Simulation summary

formula	space group	case	theory	remark	result
PdSeS	Pca21	(100) surface, 5.7 Å film	GGA-PBEsol	-	mean distance to the nearest neighbour 2.256 Å; distance between the film's outermost nuclei 4.097 Å; shortest distance between two atoms 2.188 Å
Sb2STe2	R3m	sheet, 1 layer	PBEsol+D3(BJ)	doubtful	electron affinity 3.83 eV
SnGe	F-43m	In substituting for Sn, 12.5% In	r²SCAN	-	density of states within about 0.4 eV of the Fermi level 0.170 states/eV per atom
cementite-type Pd₃P	-	(010)-oriented surface, 3.7-Å-thick slab	GGA-PBEsol	-	mean distance to the nearest neighbour 2.286 Å; distance between the film's outermost nuclei 2.663 Å; shortest distance between two atoms 2.263 Å
tetragonal scheelite KO₄I	-	(001)-oriented surface, 9.7-Å-thick slab	PBE0@PBE	-	calculated smallest direct gap 5.376 eV
1T-nickel ditelluride	P-3m1	(11-20)-oriented surface, 7.7-Å-thick slab	GGA-PBE	-	surface energy 0.53 J/m²
TiMoAl6	C2/m	(010) surface, 5.7 Å film	GGA-PBE	-	surface energy 1.83 J/m²
Pb3Cd2Te5	C2/m	(100) surface, 6.4 Å film	GGA-PBE	-	electron affinity 4.53 eV